Computed values

Lu2CTe (R-3m) was studied in DFT-r2SCAN, where its calculated bandgap equals 0.0 eV. Within HSEsol, rock-salt CaS (Fm-3m) is found to have a calculated bandgap of 3.2 eV. As measured, CaS (Fm-3m) has a band gap of 4.4 eV. VBr5 (Pmmn) was studied in DFT-HSE06, where its calculated bandgap equals 1.4 eV. Within r²SCAN+rVV10, LuBi3O4Se2 (Cm) is found to have a calculated bandgap of 1.8 eV. Sr2PCl (I41/amd) was studied in evGW0, where its calculated bandgap equals 2.6 eV. Within r²SCANh, Ba2AcBiO6 (Fm-3m) is found to have a calculated bandgap of 3.7 eV. Within DFT-r2SCAN, NaTi2O4 (P1) is found to have a calculated bandgap of 0.1 eV. ordered LuOI0.5Br0.5 (Pmma) was studied in DD-r²SCANH with spin-orbit coupling, where its calculated bandgap equals 6.0 eV. Within DFT-HSE06, Be2BCN (P63/mmc) is found to have a calculated bandgap of 2.0 eV. Within r²SCAN0, verneite (Na2Ca3Al2F14) is found to have a calculated bandgap of 10.9 eV. α-B2O3 (P3121) was studied in DFT-HSE06, where its calculated bandgap equals 8.5 eV. Experimentally, B2O3 (P3121) has a band gap of 9.0 eV (α, hexagonal). YNiAl2 (Cmcm) was studied in DFT-PBE, where its calculated bandgap equals 0.0 eV. Within DFT-r2SCAN, KSrCeBiO6 (F-43m) is found to have a calculated bandgap of 2.5 eV. ZrSnF6 (P2/c) was studied in DFT-HSE06, where its calculated bandgap equals 5.0 eV. Within DFT-HSE06, Na2ThP2 (P-3m1) is found to have a calculated bandgap of 2.0 eV. Within DD-r²SCANH with spin-orbit coupling, Y2NbReN6 (R3) is found to have a calculated bandgap of 1.9 eV. CdSnSb2 (Pmc21) was studied in DFT-HSE06, where its calculated bandgap equals 0.0 eV. MgZrF6 (R-3) was studied in DFT-HSE06, where its calculated bandgap equals 9.2 eV. RbBiF6 (R-3) was studied in DFT-r2SCAN, where its calculated bandgap equals 4.3 eV. Within DFT-HSE06, Sc3SbI6 (P-6) is found to have a calculated bandgap of 1.1 eV. LuOCl (R-3m) was studied in G0W0 with spin-orbit coupling, where its calculated bandgap equals 6.9 eV. Within DFT-HSE06, Lu2NbO5(OH) (P1) is found to have a calculated bandgap of 5.4 eV. Within DFT-HSE06, BaCaPb (P63/mmc) is found to have a calculated bandgap of 0.0 eV. Within DFT-HSE06, wurtz-stannite Ag2HgGeS4 (Pmn21) is found to have a calculated bandgap of 1.4 eV.